DFT results

[Ag(NH2OH)2(H2O)2]+ in water (seesaw, singlet, ligand bound by 2 amine N, protonated at O on N ×2; ligand, in any protonation state: hydroxylamine) was studied in B3LYP-D4/C-PCM with 12 explicit outer waters, where its mean bond length from Ag to the ligand's amine N equals 2.197 Å, its mean bond length from Ag to water equals 2.811 Å, its number of hydrogen bonds donated to the outer waters equals 6 and its number of hydrogen bonds accepted from the outer waters equals 5.